Computed values

gas-phase protolysis TiCp(OH)2Cl + H2O → TiCp(OH)3 + HCl / CCSD(T)//ωB97X-D3(BJ) (remark: the same calculation in ωB97M-V missed its lab check on transition metals' reaction enthalpies) / 298 K reaction enthalpy 42.9 kJ mol⁻¹
protonolysis of SiF(CH3)2(N(CH3)2) by HF in the gas phase, yielding SiF2(CH3)(N(CH3)2) and CH4 / PBE0-D3(BJ)//ωB97X-D3(BJ) / 298 K reaction enthalpy -148.9 kJ mol⁻¹
bimolecular gas-phase exchange CuI + AlH(CH3)2 → CuH + Al(CH3)2I / PBE0-D3(BJ)//ωB97X-D3(BJ) (remark: not checked against measurements) / 298 K reaction enthalpy 0.4 kJ mol⁻¹
gas-phase abstraction ScCp2Cl + SiCl3 → ScCp2 + SiCl4 / r²SCAN-D4//ωB97X-D3(BJ) (remark: the same calculation in ωB97M-V missed its lab check on transition metals' reaction enthalpies) / 298 K reaction enthalpy 45.0 kJ mol⁻¹
gas-phase reaction Ta(NH2)I4 + NH3 → Ta(NH2)2I3 + HI / PW6B95-D3(BJ)//ωB97X-D3(BJ) (remark: the same calculation in ωB97M-V missed its lab check on transition metals' reaction enthalpies) / 298 K reaction enthalpy 37.8 kJ mol⁻¹
the gas-phase abstraction Ta((CH3)3CN)(N(CH3)2)3 + CH3 → Ta(CH3C(CH2)(CH3)N)(N(CH3)2)3 + CH4 / PW6B95-D3(BJ)//ωB97X-D3(BJ) (remark: the same calculation in ωB97M-V missed its lab check on transition metals' reaction enthalpies) / 298 K reaction enthalpy -12.9 kJ mol⁻¹
BBr3 + SiF2 → BBr2SiBrF2 (insertion, gas phase) / PW6B95-D3(BJ)//ωB97X-D3(BJ) / 298 K reaction enthalpy -146.2 kJ mol⁻¹
reaction ZrF4(g) + SiHCl3(g) → Zr(SiCl3)F3(g) + HF(g) / r²SCAN-D4//ωB97X-D3(BJ) (remark: not checked against measurements; an atom bridges the metal and another atom in the product) / 298 K reaction enthalpy 219.7 kJ mol⁻¹
bimolecular oxidative-addition reaction between Ir(CH2CHCH2)(CO)2(g) and H2O(g) producing IrH(CH2CHCH2)(OH)(CO)2(g) / r²SCAN-D4//ωB97X-D3(BJ) (remark: the same calculation in ωB97M-V missed its lab check on transition metals' reaction enthalpies) / 298 K reaction enthalpy 14.2 kJ mol⁻¹
the gas-phase ligand exchange Al(CH3CH(CH3)O)(CH3)2 + SiCl(CH3)3 → Al(CH3)2Cl + Si(CH3)3(OCH(CH3)2) / PW6B95-D3(BJ)//ωB97X-D3(BJ) (remark: not checked against measurements) / 298 K reaction enthalpy -22.4 kJ mol⁻¹
gas-phase protolysis Pt(CH3)CpI2 + HI → PtCpI3 + CH4 / r²SCAN-D4//ωB97X-D3(BJ) (remark: the same calculation in ωB97M-V missed its lab check on transition metals' reaction enthalpies) / 298 K reaction enthalpy -77.9 kJ mol⁻¹
gas-phase reaction of the precursor Ir(C2H4)(acac) with the co-reactant SiH2Cl2, giving Ir(SiH2Cl)(C2H4)(acac)Cl by oxidative addition, acac: acetylacetonate / PW6B95-D3(BJ)//ωB97X-D3(BJ) (remark: the same calculation in ωB97M-V missed its lab check on transition metals' reaction enthalpies) / 298 K reaction enthalpy -188.8 kJ mol⁻¹
the gas-phase reaction Hf(CH3O)3Cp + SiH(OSiH3)3 → Hf(Si(OSiH3)3)(CH3O)3 + CpH, second reactant: a molecular model of a hydride; surface modeled: silica / PBE0-D3(BJ)//ωB97X-D3(BJ) (remark: not checked against measurements) / 298 K reaction enthalpy 168.2 kJ mol⁻¹
bimolecular gas-phase exchange Nb(CH3O)5 + AlCl3 → Nb(CH3O)4Cl + Al(CH3O)Cl2 / r²SCAN-D4//ωB97X-D3(BJ) (remark: not checked against measurements) / 298 K reaction enthalpy -20.6 kJ mol⁻¹
bimolecular gas-phase exchange WBr5 + GeH4 → WHBr4 + GeH3Br / r²SCAN-D4//ωB97X-D3(BJ) (remark: not checked against measurements; strong spin-orbit coupling is left out) / 298 K reaction enthalpy 8.4 kJ mol⁻¹
bimolecular gas-phase exchange BH(CH3)2 + SiH4 → BH2CH3 + SiH3CH3 / PW6B95-D3(BJ)//ωB97X-D3(BJ) (remark: not checked against measurements) / 298 K reaction enthalpy 15.2 kJ mol⁻¹
gas-phase reaction GeH3NH2 + NH3 → GeH2(NH2)2 + H2 / r²SCAN-D4//ωB97X-D3(BJ) / 298 K reaction enthalpy -6.6 kJ mol⁻¹
ZrF4 + SiF2 → Zr(SiF3)F3 (insertion, gas phase) / CCSD(T)//ωB97X-D3(BJ) (remark: the same calculation in ωB97M-V missed its lab check on transition metals' reaction enthalpies; a species has a lower isomer) / 298 K reaction enthalpy -53.5 kJ mol⁻¹
gas-phase ligand exchange Ir(EtCp)(cod) + AlCl3 → Ir(cod)Cl + Al(EtCp)Cl2, cod: 1,5-cyclooctadiene / ωB97M-V//ωB97X-D3(BJ) (remark: not checked against measurements) / 298 K reaction enthalpy 162.3 kJ mol⁻¹ / Gibbs free energy of the products relative to the reactants at 100 °C and 1 bar 149.5 kJ mol⁻¹ / Gibbs free energy of the products relative to the reactants at 200 °C and 1 bar 146.1 kJ mol⁻¹ / Gibbs free energy of the products relative to the reactants at 300 °C and 1 bar 142.7 kJ mol⁻¹ / Gibbs free energy of the products relative to the reactants at 400 °C and 1 bar 139.3 kJ mol⁻¹
the gas-phase ligand exchange TaH2(CH3)Cl2 + BH3 → TaH3Cl2 + BH2CH3 / PW6B95-D3(BJ)//ωB97X-D3(BJ) (remark: not checked against measurements) / 298 K reaction enthalpy -14.6 kJ mol⁻¹
the gas-phase ligand exchange ScCp2Cl + AlCl3 → ScCpCl2 + AlCpCl2 / ωB97M-V//ωB97X-D3(BJ) (remark: not checked against measurements) / 298 K reaction enthalpy 52.9 kJ mol⁻¹ / Gibbs free energy of the products relative to the reactants at 100 °C and 1 bar 40.0 kJ mol⁻¹ / Gibbs free energy of the products relative to the reactants at 200 °C and 1 bar 36.9 kJ mol⁻¹ / Gibbs free energy of the products relative to the reactants at 300 °C and 1 bar 33.9 kJ mol⁻¹ / Gibbs free energy of the products relative to the reactants at 400 °C and 1 bar 30.9 kJ mol⁻¹
gas-phase reaction Ru(cymene) + C6H5OH → RuH(OC6H5)(cymene), second reactant: a molecular model of a phenolic hydroxyl; surface modeled: an oxidised carbon mask, or a resist; cymene: p-cymene / r²SCAN-D4//ωB97X-D3(BJ) (ωB97X-V for some structures) (remark: not checked against measurements; the new group bends back onto the metal, which a surface may not allow) / 298 K reaction enthalpy -234.6 kJ mol⁻¹
bimolecular oxidative-addition reaction between PtCl2(CO)(g) and HF(g) producing PtHCl2F(CO)(g) / PW6B95-D3(BJ)//ωB97X-D3(BJ) (remark: the same calculation in ωB97M-V missed its lab check on transition metals' reaction enthalpies; a species has a lower, rearranged form) / 298 K reaction enthalpy 67.1 kJ mol⁻¹
bimolecular gas-phase exchange Al(CH3)2Cl + BCl3 → Al(CH3)Cl2 + BCl2CH3 / PW6B95-D3(BJ)//ωB97X-D3(BJ) (remark: not checked against measurements) / 298 K reaction enthalpy -95.4 kJ mol⁻¹